First-principles data

With r2SCAN+rVV10, we obtain for I-Cu2MoS4 [I-42m] (at 600 K) a third-order force as a percentage of the second-order force for classical thermal displacements of 24, a percentage share of four-phonon interactions in the scattering of heat-conducting phonons of 17 and a tunnelling contribution as a percentage of thermal conductivity of 5.
With r2SCAN, we obtain for BaGeTeO6 [P-6c2] (600 K) a third-order force as a percentage of the second-order force for classical thermal displacements of 18, a percentage share of four-phonon interactions in the scattering of heat-conducting phonons of 8 and a tunnelling contribution as a percentage of thermal conductivity of 8.
With r2SCAN, we obtain for μ-Nb6Co7 [R-3m] (300 K) a third-order force as a percentage of the second-order force for classical thermal displacements of 12, a percentage share of four-phonon interactions in the scattering of heat-conducting phonons of 6 and a tunnelling contribution as a percentage of thermal conductivity of 2.
With r2SCAN+U, we obtain for columbite NiNb2O6 (600 K) a third-order force as a percentage of the second-order force for classical thermal displacements of 20, a percentage share of four-phonon interactions in the scattering of heat-conducting phonons of 7 and a tunnelling contribution as a percentage of thermal conductivity of 24.